Computed values

Crystal  Symmetry  Case  Method  Energy relative to the unstrained cell [meV/atom]  Mean in-plane stress, positive in tension [GPa]
Ba2Cu2AsSbF2  P4mm  (001) plane strained biaxially by +2.4%, remaining dimensions unchanged  PET-MAD-S 1.6 (machine-learned potential)  8.695  2.536